Computed values

dissociation of adsorbed Mo(NH3)I2 into adsorbed Mo(NH2)I2 and H on Mo/N-terminated β-Mo2N(001) by harmonic transition-state theory on rev-vdW-DF2 (remark: this method missed its lab check on barriers; the program warned about an electronic state; the barrier may be too low, as DFT didn't follow the whole path) → log10 of the backward rate constant in s⁻¹ (300 °C, per site at unit coverages) -1.7
barium-doped Hf0.5Zr0.5O2 in the polar Pca2_1 phase, Ba on 6.25% of cation sites with compensating V_O on 3.12% of O sites, (001) film at +2% biaxial strain, one quasi-random Hf15Zr15Ba2O62 cell, lowest unconstrained path found for polarization reversal in 32 formula units by r2SCAN+rVV10 → volume per cation site (at the transition state) 35.51 Å³, theoretical band gap (at the transition state) 4.42 eV